Computed values

With LAK on r2SCAN geometries, we obtain for a Zn atom (bonded to 4 O; 4.00 Å from the defect) at an O vacancy holding two H (charge 0; as two H on metals; the missing O was bonded to 1 In, 1 Ga and 2 Zn; nearest metals Ga at 1.8 Å, Zn at 2.0 Å, In at 2.2 Å, Zn at 2.3 Å and In at 3.6 Å) in amorphous InGaZnO4 quenched at 270 K/ps (remark: such values missed their lab check; a learned potential made the glass) a ⁶⁷Zn C_Q of 21.0 MHz. With r2SCAN+rVV10, we obtain for the reaction O-H* + HfCp(NMe2)3 → O-Hf(C5H5)(NMe2)2* + HNMe2 (HfCp(NMe2)3 = (cyclopentadienyl)tris(dimethylamido)hafnium) at a full inhibitor layer of HCOOH (bound by HCOOH + OH* → CHO2* + H2O; 6.7 per nm²), less one molecule per cell, on amorphous HfO2 with 6.7 OH per 100 Å² of surface (in-plane cell area 1.19 nm²) (remark: not checked against measurements; a lower path may exist; a surface atom is drawn up, over an unknown barrier; one patch of a glass that a learned potential made; other bonds change too; the top may be a constrained point on the way into the layer) a ΔE‡ relative to the separated reactants of 1.06 eV and a shift of the transition-state energy by the inhibitor, inhibited less uninhibited surface, each at its best site of 2.79 eV. Calculations on monoclinic (P21/c) Hf0.5Zr0.5O2 with Al on 12.5% of the cation sites and Nb on 12.5% of the cation sites (stress-free, one quasi-random Hf12Zr12Al4Nb4O64 cell) with r2SCAN+rVV10 (remark: not checked against measurements) yield an ε∞ (mean) of 4.79. Calculations on the formation of adsorbed atomic Al and adsorbed N(CH3)3 from Al(N(CH3)3)* on Mo(110) with harmonic transition-state theory on r2SCAN+rVV10//rev-vdW-DF2 (remark: the same calculation in rev-vdW-DF2 missed its lab check on barriers) yield a log10 of the rate constant of the forward reaction in s⁻¹ at 200 °C of 2.0, a log10 of the rate constant of the forward reaction in s⁻¹ at 300 °C of 4.0, a log10 of the rate constant of the forward reaction in s⁻¹ at 400 °C of 5.3 and a 300 °C reverse rate constant per site at unit coverages, log10(k/s⁻¹) of 6.9. With r2SCAN+rVV10, we obtain for rutile TiO2 with 1 Hf for Ti in 16 formula units (stress-free, space group Fmmm, the ideal rutile cell's axes a ≤ b) (remark: this method missed its lab check; functionals disagree on whether it's polar; undoped rutile TiO2 comes out much too soft) an ω_soft (E ∥ a) of 28 cm-1, a soft phonon frequency for polarization along b of 28 cm-1, a soft-mode frequency along the c axis of 38 cm-1, a fraction of the a-axis ionic permittivity due to the soft mode of 0.49, a fractional soft-mode contribution to ε_ion along b of 0.49 and a relative weight of the soft mode in the phonon part of the permittivity (E ∥ c) of 0.70. Calculations on a C atom (in CH3Al; bonded to 3 H and Al) of reacted AlHMe2 (split into CH4Al (on Ni and Si) and CH3 (on Si)) on bare NiSi(010), in the setting Pnma, whose b is the shortest axis (coverage 0.89 per nm²) with r2SCAN ΔSCF on r2SCAN+rVV10 geometries (remark: not checked against measurements; the thin slab distorts; the surface is metastable, as it has a lower form; other products may be lower) yield a core-level C 1s binding-energy shift (relative to C bonded to 3 H and Al in gaseous AlHMe2, after adding the adsorbate-free surface's work function) of -2.04 eV, an initial-state part of the C 1s shift (relative to C bonded to 3 H and Al in gaseous AlHMe2, after adding the adsorbate-free surface's work function) of 0.21 eV and a final-state (screening) part of the C 1s shift (relative to C bonded to 3 H and Al in gaseous AlHMe2, after adding the adsorbate-free surface's work function) of -2.25 eV. With r2SCAN+rVV10, we obtain for hydroxylated bixbyite In2O3(111) (3.4 bridging OH/nm²) after adsorption of 0.6 HCl/nm² (1.78 nm² slab cell) (remark: a rebuilt layer, which a real surface needn't reach) a back-bond scission count per cell of 2. Calculations on an O atom (bonded to C and Al, and to Ti of the surface) of intact adsorbed AlMe2(OiPr) on bare C54-phase TiSi2(001) (adsorbed at an areal density of 0.64/nm²) with PBEsol ΔSCF on r2SCAN+rVV10 geometries (remark: not checked against measurements; the thin slab distorts; the surface is metastable, as it has a lower form; a bond of the surface opens) yield a core-level O 1s binding-energy shift (relative to O bonded to C and Al in gaseous AlMe2(OiPr), after adding the adsorbate-free surface's work function) of -1.13 eV. With r2SCAN+rVV10, we obtain for the reaction [C5H7O2]* + Mo(cht)(CO)3 → [C5H7O2]Mo(cht)(CO)2* + CO (Mo(cht)(CO)3 = tricarbonyl(cycloheptatriene)molybdenum) at a full inhibitor layer of acetylacetone (enol) (bound by Hacac + NH2* → C5H7O2* + NH3; 3.4 per nm²), less one molecule per cell, on a-Si3N4 surface bearing 4.3 NH2 groups and 4.3 NH groups per nm² (in-plane cell area 1.16 nm²) (remark: not checked against measurements; an unconfirmed saddle; its edge-sharing tetrahedra may be unusually reactive; one patch of a glass that a learned potential made; the slab has a lower form) a ΔE‡ relative to the separated reactants of 0.73 eV and an ETS − EIS, with the adsorbed state as initial state (IS) of 1.53 eV. With r2SCAN+rVV10, we obtain for a Hf atom (bonded to 4 F, and to O of the surface) of intact adsorbed HfF4 on α-cristobalite SiO2(101) with 2.4 OSiMe3 and 2.4 OH per nm² (coverage 0.61 per nm²) (remark: one of several forms of this termination) a d_min(Hf–F) of 1.90 Å, a Hf-F bond length (max) of 1.93 Å, a hafnium–oxygen bond distance to the surface of 2.31 Å and a Δz above the uppermost heavy atom of the adsorbate-free surface of -1.5 Å. Calculations on the reaction MoO2Cl2 → MoO2Cl* + Cl* (dissociative adsorption) on adsorbate-free Rh(111) (in-plane supercell area 0.99 nm²) with r2SCAN+rVV10 (remark: r2SCAN+rVV10's magnetism here may be an artefact) yield a ΔZPE of reaction (separated reactants → product) of 0.00 eV. Calculations on AlCl2(ads) → AlCl(ads) + Cl(ads) on the Cu(111) surface with optB88-vdW//rev-vdW-DF2 (remark: this method puts whole depositions too far uphill) yield a reaction energy relative to isolated adsorbed species, without coadsorbate interactions of 0.25 eV.